Calculated properties

Task: estimate the r2SCAN result for VNb2TaO8 (space group #35) (-1.5% equibiaxial strain in (001)).
Answer: strain normal to the (001) plane 1.450 %